Crystal; Case; Functional; Remark; s contribution to the local spin moment in the PAW sphere [electrons]; p-orbital spin population in the atom's PAW sphere [electrons]; d spin density integrated over the atom's PAW sphere [electrons]
low-density amorphous structure of InGaZnO4 at 5.53 grams per cubic centimetre; "In atom (neighbours O at 2.01, 2.16, 2.17, 2.22 and 2.29 Å; nearest metal In at 3.25 Å; 4.72 Å from the defect) at an O vacancy holding one H (charge 0; as H on metal; the missing O was bonded to 2 In and 1 Ga; nearest metals Ga at 1.7 Å, In at 2.6 Å, Ga at 2.9 Å, Zn at 3.2 Å and Ga at 3.5 Å)"; r2SCAN; "a learned potential made the glass; it may ionize in a larger cell; this form is never the stable one in HSE06"; 0.005; 0.002; 0.000